RPBE run on tetragonal copper dialuminide [I4/mcm, no. 140], Cl at a vacancy of Al near Al on Cu's site (remark: not checked against measurements) finished: formation energy relative to that of off-center Cl on Cu's site = -0.73 eV